Computed values

PBEsol gives CsZnSbBrCl5 (P1) (remark: doubtful: the cell and its end members may not have kept one structure) an excess enthalpy over a mechanical mixture of P312 CsZnSbCl₆ and P312 CsZnSbBr₆ of -0.628 meV/atom.